[PBEsol] Sc2Pd2Ga (#71), neutral Pd vacancy defect (Vac_Pd), 30-site supercell: DOS near EF (about ±0.4 eV) = 0.745 states/eV per atom
[PBEsol+D3] ordered BaSe0.5Te0.5 (11-20) surface (#166), 19.0 Å thick film: electron affinity χ = 1.8 eV
[HSE06] Ta3B4 (#71), substitutional Y on the Ta site (Y_Ta) (7-fold site), substituted fraction x = 1/15: DOS near EF (about ±0.4 eV) = 0.207 states/eV per atom
[TASK] SbSeCl (#166), nanosheet, layer number N = 1 (remark: doubtful): valence band maximum below the vacuum level = 6.8 eV
[MEAM (force field)] PtNi8 (I4/mmm), (110) surface, 10.6 Å film: surface energy per unit area = 1.8 J/m2
[MEAM (force field)] V2Pd5 (C2/c), (001) surface, 3.5 Å film: surface energy per unit area = 2.1 J/m2
[r2SCAN] CrN (I4/mmm), Cd substituting for Cr, 1 in 16: DOS near EF (about ±0.4 eV) = 0.372 states/eV per atom, spin polarisation of the electronic states near the Fermi level = -9.77 %, total magnetization of the cell = 3.464 Bohr magnetons, maximum local spin moment = 2.453 Bohr magnetons
[SevenNet-l3i5 (machine-learned potential)] YAg2Al (#225): ΔHf = -0.3 eV/atom
[PET-OMat-S (machine-learned potential)] Mo4Co3 (P6/mmm): elastic stiffness coefficient c44 = 99.25 GPa, polycrystalline Poisson's ratio ν (Hill average) = 0.273
[r2SCAN] Y2GaSnGe (#11), substitutional Cd on the Ga site (Cd_Ga), substituted fraction x = 1/6: DOS near EF (about ±0.4 eV) = 0.511 states/eV per atom
[MS-B86bl] Cs2PbF2Cl2 (100) surface (#139), 9.7 Å thick film (remark: doubtful: it includes the strain energy of another functional's geometry): surface energy per unit area = 0.1 J/m2
[vdW-DF2] Tl2SeBr6 (I4/m), neutral Tl vacancy, 36-atom cell, from the pure elements (remark: doubtful: it includes the strain energy of another functional's geometry): energy of formation = 2.9 eV
[HSE06] Li2Nb2Se3S (11-20) surface (#156), 6.9 Å thick film: calculated VBM–CBM gap = 0.2 eV
[BLYP] NaSr2LaS4 (#10), neutral Sr vacancy defect (Vac_Sr) (site 2 of 2), 32-site supercell: calculated max. energy gap near EF = 1.652 eV, calculated ε(lowest unoccupied) − ε(highest occupied) = 0.000 eV
[HSE06] Sc2SbTe (R3m), (11-20) surface, 8.1 Å film: calculated VBM–CBM gap = 0.0 eV
[HSE12s] In2GaP2Sb (010) surface (#8), 8.4 Å thick film: valence band maximum below the vacuum level = 5.4 eV
[GW (G0W0 from r2SCAN)] high-pressure δ-V2O5, substitutional Hf on the vanadium site (Hf_V), with 25% hafnium: calculated ε(lowest unoccupied) − ε(highest occupied) = 1.591 eV
[SevenNet-0 (machine-learned potential)] MgCoNi2N (#123): arithmetic mean of the Voigt and Reuss shear moduli = 27.21 GPa, Young's modulus (Voigt–Reuss–Hill average) = 76.09 GPa, elastic stiffness coefficient c11 = 147.6 GPa, elastic stiffness coefficient c12 = 98.96 GPa, elastic stiffness coefficient c13 = 104.4 GPa, elastic stiffness coefficient c33 = 241.3 GPa
[PBEsol] Y2Ir4RhB4 (Fmmm): ΔHf = -0.8 eV/atom
[LDA] Al2SiTe (#122) (remark: doubtful): conduction-band effective mass = 0.33 mₑ
[MACE-MPA-0 (machine-learned potential)] CoPt2Ni3 (#8): arithmetic mean of the Voigt and Reuss shear moduli = 91.77 GPa, Young's modulus (Voigt–Reuss–Hill average) = 241.3 GPa, polycrystalline Poisson's ratio ν (Hill average) = 0.314, polycrystalline longitudinal sound velocity = 5.010 km/s, vt (polycrystal) = 2.607 km/s, θD from the mean sound velocity = 371.2 K
[HSEsol] B2 ThSe (110) surface, 5.1 Å thick film (remark: doubtful): DOS near EF (about ±0.2 eV) = 0.587 states/eV per atom
[PBEsol] Mg2RhAu (#123): elastic stiffness coefficient c13 = 84.34 GPa, elastic stiffness coefficient c33 = 173.8 GPa, elastic stiffness coefficient c44 = 67.77 GPa, polycrystalline Poisson's ratio ν (Hill average) = 0.310
[PBEsol] TaW (#2), substitutional Mo on the Ta site (Mo_Ta) (site 3 of 4), substituted fraction x = 1/16: DOS near EF (about ±0.4 eV) = 0.648 states/eV per atom
[HSE06] Zr2RuPt3Si4 (#115), neutral Ru-on-Pt antisite (Ru_Pt) (4-fold site), 30-atom supercell, referenced to the pure elements (remark: doubtful: it includes the strain energy of another functional's geometry): energy of formation = 1.2 eV
[r2SCAN+D3(BJ)] Pt2PdSe6 (#162): ΔHf = -0.4 eV/atom
[r2SCAN] YRhGa (Pnma), Zn substituting for Ga, 1 in 8: lattice parameter a = 6.819 Å, lattice parameter b = 4.266 Å, lattice parameter c = 7.764 Å, mean distance between the dopant and its 4 nearest neighbours = 2.644 Å, volumetric strain based on volume per atom = -0.043 %
[LDA] ordered W0.5Mo0.5O3 (#6), nanosheet, layer number N = 1 (remark: doubtful): electron affinity χ = 7.8 eV
[r2SCAN] Zr2Ni2Au (P4/mbm), (101) surface, 10.4 Å film: surface energy per unit area = 2.0 J/m2
[r2SCAN] SrRuZnP (#129): DOS near EF (about ±0.2 eV) = 0.406 states/eV per atom
[PBEsol] KH2CoPO5 (Pmn21), neutral H vacancy, 40-atom cell, from the pure elements: energy of formation = 1.3 eV
[PET-OMat-S (machine-learned potential)] Ta4VNi (#38): V/N = 16 Å3/atom